DFT results

compound & system & method & remark & result \\
\hline
Si diffusing along a symmetric Σ5 (210)[001] tilt boundary in BCC tungsten & - & r2SCAN & this method missed its lab check & [1$\bar{2}$0] diffusion activation energy, migration plus any defect formation 4.58 eV \\
B diffusion along the Σ5(310)[001] STGB in fcc Rh & - & RPBE & the same calculation in r2SCAN missed its lab check & [001] diffusion activation energy, migration plus any defect formation 1.05 eV; [1$\bar{3}$0] diffusion activation energy, migration plus any defect formation 0.89 eV; minimum activation energy over directions, referenced to bulk diffusion -1.15 eV; E$_a$,gb(min) − E$_a$,bulk + ΔE$_{seg}$ -2.08 eV \\
B diffusion in fcc Cu along the Σ3 (111) symmetric tilt grain boundary with tilt axis [1$\bar{1}$0] & - & r2SCAN & this method missed its lab check & [1$\bar{1}$0] diffusion activation energy, migration plus any defect formation 0.73 eV; [11$\bar{2}$] diffusion activation energy, migration plus any defect formation 0.73 eV; minimum activation energy over directions, referenced to bulk diffusion -0.23 eV; E$_a$,gb(min) − E$_a$,bulk + ΔE$_{seg}$ -0.22 eV \\
boundary diffusion of N in hcp Ru along the (11$\bar{2}$3)[1$\bar{1}$00] symmetric tilt boundary & - & RPBE & the same calculation in r2SCAN missed its lab check & [1$\bar{1}$00] diffusion activation energy, migration plus any defect formation 0.75 eV; [11$\bar{2}$$\bar{2}$] diffusion activation energy, migration plus any defect formation 0.83 eV; minimum activation energy over directions, referenced to bulk diffusion -0.13 eV; E$_a$,gb(min) − E$_a$,bulk + ΔE$_{seg}$ -1.55 eV \\
diffusion of rhenium along the Σ3 (111)[1$\bar{1}$0] symmetrical tilt grain boundary in body-centered cubic molybdenum & - & RPBE & the same calculation in r2SCAN missed its lab check & [1$\bar{1}$0] diffusion activation energy, migration plus any defect formation 2.23 eV; [11$\bar{2}$] diffusion activation energy, migration plus any defect formation 2.33 eV; minimum activation energy over directions, referenced to bulk diffusion -1.82 eV; E$_a$,gb(min) − E$_a$,bulk + ΔE$_{seg}$ -2.28 eV \\
grain boundary diffusion of W along the Σ7 (321)[$\bar{1}$11] symmetric tilt boundary in fcc Ir & - & PBEsol & the same calculation in r2SCAN missed its lab check & [$\bar{1}$11] diffusion activation energy, migration plus any defect formation 3.08 eV; [1$\bar{4}$5] diffusion activation energy, migration plus any defect formation 3.08 eV; minimum activation energy over directions, referenced to bulk diffusion -2.08 eV; E$_a$,gb(min) − E$_a$,bulk + ΔE$_{seg}$ -2.09 eV \\
Cl diffusion along the coincidence interface of Rh(111) with TiN(001) & matched at 16:11 surface cells, rotated by 4.3°, TiN strained by 2.4% and -0.8% & r2SCAN & this method missed its lab check; an idealized interface & [$\bar{1}$01] diffusion activation energy, migration plus any defect formation 2.02 eV; [1$\bar{2}$1] diffusion activation energy, migration plus any defect formation 2.02 eV; minimum activation energy over directions, referenced to bulk diffusion -0.71 eV; E$_a$,gb(min) − E$_a$,bulk + ΔE$_{seg}$ -2.40 eV \\